DFT results

When Al2PAs (R3m) is calculated with TM, the hole eff. mass (directional harmonic avg.) is 0.313 m_e.
We ran LDA on Cd2PbS2Te (P3m1) and found that its hole eff. mass (directional harmonic avg.) is 0.270 m_e.
We ran GGA-PBEsol on Al2B2AsP3 (Pm) and found that its hole eff. mass (directional harmonic avg.) is 0.432 m_e, its Voigt–Reuss–Hill shear modulus is 70.83 GPa, its Young's modulus (Voigt–Reuss–Hill average) is 174.1 GPa, its maximum phonon frequency at Γ (simulation cell) is 697.5 cm⁻¹, its mixing energy relative to AlBP2 and AlBAs2 in the Pmn21 structure is -13.75 meV atom⁻¹ and its ν_VRH is 0.229.
We ran LDA+SOC on Na2ThP2 (P-3m1) (remark: doubtful) and found that its hole eff. mass (directional harmonic avg.) is 1.175 m_e.
When BaAlGaB2O7 (R3) is calculated with MGGAC (remark: doubtful), the hole eff. mass (directional harmonic avg.) is 6.134 m_e.
When Ga3Al2BAs6 (P3m1) is calculated with M11-L, the hole eff. mass (directional harmonic avg.) is 0.158 m_e.
When Cs2Te5 (C2/m) is calculated with r²SCAN, the hole eff. mass (directional harmonic avg.) is 0.430 m_e, the Voigt–Reuss–Hill shear modulus is 7.35 GPa, the Young's modulus (Voigt–Reuss–Hill average) is 18.70 GPa, the ν_VRH is 0.272 and the polycrystalline longitudinal sound velocity is 2.187 km s⁻¹.
We ran PBEsol+SOC on vacancy-ordered double perovskite Rb2TeBr6 (Fm-3m) and found that its hole eff. mass (directional harmonic avg.) is 1.760 m_e.